Simulation summary

1. low-density amorphous InGaZnO4 (4.75 g/cm³), Zn atom (bonded to 3 O; 2.95 Å from the defect) at an O vacancy holding one H (charge -1; as H on metal; the missing O was bonded to 3 In; nearest metals In at 2.0 Å, In at 2.6 Å, In at 2.9 Å, Zn at 3.1 Å and In at 3.6 Å): LAK on r²SCAN geometries (remark: such values missed their lab check; a learned potential made the glass; metals trap two of the electrons, and in HSE06 such forms are almost never as stable as charge +1) ⁶⁷Zn quadrupole coupling constant (C_Q) 52.7 MHz